First-principles data

a-InGaZnO4 (low density, 5.53 g/cc), O atom (neighbours Ga at 1.83 Å (which has 4 O), Zn at 1.98 Å (4 O), In at 2.16 Å (5 O), Zn at 2.49 Å (5 O)), no defects, quench #6, broadening = 1 eV, energy calibrated to expt. ZnO peak / r²SCAN with a full core hole (remark: not checked against measurements; a learned potential made the glass) / peak cross-section of the O K-edge absorption (1st of 2 peaks): 1.23 Mb / peak cross-section of the O K-edge absorption (2nd of 2 peaks): 0.78 Mb
amorphous oxide with a metal composition of In:Ga:Zn = 3:2:1, O atom (neighbours Ga at 1.84 Å (which has 4 O), Zn at 1.91 Å (4 O), Zn at 1.92 Å (5 O)), no defects, quench #4, broadening = 1 eV, energy calibrated to expt. ZnO peak / r²SCAN with half a core hole (remark: not checked against measurements; a learned potential made the glass) / peak cross-section of the O K-edge absorption (1st of 3 peaks): 1.10 Mb / peak cross-section of the O K-edge absorption (2nd of 3 peaks): 1.08 Mb / peak cross-section of the O K-edge absorption (3rd of 3 peaks): 0.63 Mb
amorphous oxide with a metal composition of In:Ga:Zn = 1:1:2, O atom (neighbours Ga at 1.86 Å (which has 4 O), Zn at 1.94 Å (4 O), Zn at 2.01 Å (4 O), In at 2.32 Å (6 O)), no defects, quench #7, broadening = 1 eV, energy calibrated to expt. ZnO peak / r²SCAN with half a core hole (remark: not checked against measurements; a learned potential made the glass) / peak cross-section of the O K-edge absorption (1st of 2 peaks): 1.08 Mb / peak cross-section of the O K-edge absorption (2nd of 2 peaks): 1.55 Mb
amorphous GaZnO_x (Ga/Zn = 5/1), O atom (neighbours Ga at 1.87 Å (which has 4 O), Ga at 1.87 Å (4 O), Ga at 1.92 Å (4 O)), no defects, quench #8, broadening = 1 eV, energy calibrated to expt. ZnO peak / r²SCAN with half a core hole (remark: not checked against measurements; a learned potential made the glass) / peak cross-section of the O K-edge absorption (the only peak): 1.79 Mb
amorphous In-Ga oxide (In:Ga = 1:2), O atom (neighbours Ga at 1.83 Å (which has 4 O), Ga at 1.87 Å (5 O), In at 2.16 Å (6 O)), defect-free, quenched sample 5, 1 eV broadening, energy scale calibrated to ZnO's measured peak / r²SCAN with half a core hole (remark: not checked against measurements; a learned potential made the glass) / peak cross-section of the O K-edge absorption (1st of 3 peaks): 1.12 Mb / peak cross-section of the O K-edge absorption (2nd of 3 peaks): 1.13 Mb / peak cross-section of the O K-edge absorption (3rd of 3 peaks): 0.89 Mb
amorphous GaZnO_x (Ga/Zn = 1/1), O atom (neighbours Ga at 1.83 Å (which has 4 O), Ga at 1.88 Å (4 O), Zn at 1.97 Å (5 O)), no defects, quench #7, broadening = 1 eV, energy calibrated to expt. ZnO peak / LAK with a full core hole on r²SCAN geometries (remark: not checked against measurements; a learned potential made the glass) / peak cross-section of the O K-edge absorption (1st of 3 peaks): 1.30 Mb / peak cross-section of the O K-edge absorption (2nd of 3 peaks): 0.90 Mb / peak cross-section of the O K-edge absorption (3rd of 3 peaks): 0.46 Mb
amorphous In-Ga-Zn oxide (In:Ga:Zn = 4:2:3), O atom (neighbours Ga at 1.86 Å (which has 4 O), In at 2.18 Å (6 O), In at 2.18 Å (6 O)), defect-free, quenched sample 5, 1 eV broadening, energy scale calibrated to ZnO's measured peak / LAK with a full core hole on r²SCAN geometries (remark: not checked against measurements; a learned potential made the glass) / peak cross-section of the O K-edge absorption (1st of 4 peaks): 1.05 Mb / peak cross-section of the O K-edge absorption (2nd of 4 peaks): 0.80 Mb / peak cross-section of the O K-edge absorption (3rd of 4 peaks): 0.70 Mb / peak cross-section of the O K-edge absorption (4th of 4 peaks): 0.34 Mb
amorphous oxide with a metal composition of In:Ga:Zn = 1:3:6, O atom (neighbours Ga at 1.90 Å (which has 4 O), Zn at 1.99 Å (4 O), Zn at 2.07 Å (4 O), Zn at 2.10 Å (4 O); 2.2 Å from the defect) at an O vacancy (charge +2; the missing O was bonded to 2 Ga and 1 Zn; nearest metals Ga at 2.0 Å, Zn at 2.5 Å, Zn at 3.1 Å, Ga at 3.2 Å and Zn at 3.4 Å), broadening width 1 eV, energies corrected to reproduce the experimental peak in ZnO / r²SCAN with a full core hole (remark: not checked against measurements; a learned potential made the glass; includes a lasting rearrangement of the glass) / peak cross-section of the O K-edge absorption (1st of 3 peaks): 1.22 Mb / peak cross-section of the O K-edge absorption (2nd of 3 peaks): 1.12 Mb / peak cross-section of the O K-edge absorption (3rd of 3 peaks): 0.55 Mb